formula; symmetry; system; method; mean distance from Mg to its 4 nearest neighbours [Å]
MgCdGe2As4; P222_1; SL with (m, n) = (2, 2); r2SCAN; 2.614